{"compound": "HgZn2AsI3", "space_group": "No. 6", "system": "under biaxial strain of +2.4% in the (010) plane", "method": "HSE06", "volume [Å³ per atom]": 37.1}
{"compound": "AlGaBAs3", "space_group": "No. 156", "system": "at a pressure of 2.5 GPa", "method": "PET-OMat-S (machine-learned potential)", "mean lattice thermal conductivity at 300 K [W/(m K)]": 22.41, "lattice thermal conductivity across the c axis at 300 K [W/(m K)]": 25.18, "lattice thermal conductivity along the c axis at 300 K [W/(m K)]": 16.87, "mean lattice thermal conductivity at 300 K with a single isotope of each element [W/(m K)]": 22.74}
{"compound": "Sb3O4I", "space_group": "No. 123", "method": "r2SCAN", "hole mass (harmonic mean over directions) [m_e]": 0.618}
{"compound": "BiAu2In", "space_group": "No. 6", "system": "at a pressure of 2 GPa", "method": "PBEsol", "volume [Å³ per atom]": 21.9}
{"compound": "Ru2B", "space_group": "No. 58", "method": "HSE06", "volume [Å³ per atom]": 11.5}
{"compound": "Ag2TiHf", "space_group": "No. 99", "method": "PBEsol", "bulk modulus [GPa]": 132}
{"compound": "La2AgIn3", "space_group": "P3m1", "system": "at 6 GPa", "method": "r2SCAN", "calculated band gap [eV]": 0.00}
{"compound": "AlB2-type tantalum diboride", "space_group": "No. 191", "system": "-3% [11-20] uniaxial strain", "observed": "unstrained TaB2 (AlB2 type, P6/mmm): a = 3.078, c = 3.265 Å; unstrained TaB2 (P6/mmm): density = 12.6 g/cm³ (298 K)", "method": "r2SCAN", "lattice constant a [Å]": 3.068, "lattice constant c [Å]": 3.357, "density [g/cm³]": 12.49, "mean distance to the nearest neighbour [Å]": 1.969, "shortest distance from B to its first shell of neighbours [Å]": 1.743, "longest distance from B to its first shell of neighbours [Å]": 1.786}
{"compound": "Hf3Si3N8", "space_group": "R-3m", "method": "r2SCAN+rVV10", "energy of formation [eV per atom]": -1.27}
{"compound": "r-boron nitride", "system": "at a pressure of 4 GPa", "observed": "BN (cubic, F-43m): hole mobility = 500 cm²/(V s) (300 K, p-type, acceptor concentration 5e18 cm-3), hole mobility = 500 cm²/(V s) (5e+18 carriers per cm³, Hall mobility, p-type); BN (cubic, F-43m) at ambient pressure: electron mobility = 200 cm²/(V s) (300 K); BN (zincblende, F-43m): electron mobility = 200 cm²/(V s) (n-type, highest achieved, donor density 6e16 cm-3)", "method": "PBEsol on HSE06 bands + SOC", "electron mobility at 300 K (mean over directions) [cm²/(V s)]": 293.2, "electron mobility at 300 K (in the basal plane) [cm²/(V s)]": 341.9, "electron mobility at 300 K (along c) [cm²/(V s)]": 195.9, "hole mobility at 300 K (mean over directions) [cm²/(V s)]": 133.7, "hole mobility at 300 K (in the basal plane) [cm²/(V s)]": 179.7, "hole mobility at 300 K (along c) [cm²/(V s)]": 41.62}
{"compound": "CuNiCoTa", "space_group": "No. 47", "method": "RPA@r2SCAN", "energy of formation [eV per atom]": 0.00}
{"compound": "ZrSrSe2", "space_group": "No. 194", "method": "SevenNet-l3i5 (machine-learned potential)", "elastic constant C44 [GPa]": 47.11, "Poisson's ratio (Hill average)": 0.273, "longitudinal speed of sound in a polycrystal [km/s]": 4.381, "transverse speed of sound in a polycrystal [km/s]": 2.448, "elastic Debye temperature [K]": 277.6}
{"compound": "GaAlNa2S4", "space_group": "No. 82", "method": "r2SCAN", "static permittivity": 7.5}
{"compound": "Pd2AsTe", "space_group": "P-6m2", "method": "PBEsol", "resistivity times mean free path, ρλ (in the basal plane) [10⁻¹⁶ Ω m²]": 11.16, "resistivity times mean free path, ρλ (along c) [10⁻¹⁶ Ω m²]": 9.649}
{"compound": "Hf3Pt2", "space_group": "P-3m1", "method": "HSE06", "volume [Å³ per atom]": 21.2}
{"compound": "NiAu5", "space_group": "No. 123", "system": "constrained to the Pt5Ni lattice", "method": "r2SCAN", "remark": "without LO-TO splitting", "top optical phonon [cm⁻¹]": 268}
{"compound": "RbNaAuBi", "space_group": "Ama2", "method": "PBE0", "calculated band gap [eV]": 1.69}
{"compound": "ZnMg3O4", "space_group": "No. 166", "system": "-0.8% [1-100] uniaxial strain", "method": "PBEsol", "volume [Å³ per atom]": 9.4}
{"compound": "Ag3Sc2", "space_group": "No. 139", "method": "LDA", "density of states within about 0.2 eV of the Fermi level [states/eV per atom]": 0.658}
{"compound": "Ag3Ni2Zr", "space_group": "No. 191", "method": "r2SCAN", "calculated band gap [eV]": 0.00}
{"compound": "Al2Mg2Te4Se", "space_group": "No. 164", "system": "+1% [1-100] uniaxial strain", "method": "PBEsol+D3(BJ)", "calculated smallest direct gap [eV]": 0.846}
{"compound": "Cd5SrO6", "space_group": "No. 12", "method": "r2SCAN", "highest zone-centre vibration of the computed cell [cm⁻¹]": 468.9}
{"compound": "WLaBaNaO6", "space_group": "No. 216", "method": "HSE06", "calculated band gap [eV]": 3.93}
{"compound": "PbLi2Se2", "space_group": "No. 164", "method": "PBEsol", "volume [Å³ per atom]": 22.3}